DFT results

LDA predicts that AgCd2AlSe4 (space group I-42m) has a hole mass (harmonic mean over directions) of 0.284 m_e, a shear modulus (Hill average) of 15.73 GPa, a Young's modulus (Hill average) of 43.59 GPa, an elastic constant C11 of 78.34 GPa and an elastic constant C12 of 59.35 GPa.
HSE06 predicts that Zn2Sb2O7 (space group C2/m) (+2.4% uniaxial strain along [001], other dimensions held) has an electron effective mass of 0.30 electron masses.
PBEsol predicts that KAgPtF6 (space group P312) (-1% biaxial strain in the (0001) plane) has a median energy of the optical transitions of 6.970 eV, an energy relative to the unstrained cell of 0.706 meV/atom and a mean in-plane stress, positive in tension of -0.580 GPa.
PBEsol gives Sr4Te3S (space group Pm-3m) (+2% uniaxial strain along [001]) (remark: without LO-TO splitting) a highest zone-center phonon of 150 cm⁻¹.
r²SCAN gives NaGdSe2 (space group R-3m) a magnetic moment of 1.75 μB per atom.
HSE06+D3 predicts that CBr2Se4 (space group Pna2_1) (-1.5% uniaxial strain along [010]) has a calculated smallest direct gap of 2.624 eV, an energy relative to the unstrained cell of 0.091 meV/atom and a uniaxial stress, positive in tension of -0.073 GPa.
r²SCAN gives Ni6Ag2SnPb11 (space group Pm) a mean distance from the Ag site to its 8 nearest neighbours of 2.921 Å.
MS-B86bl predicts that Tl2VCl5Br (space group I4mm) has a magnetic moment of 0.11 μB per atom.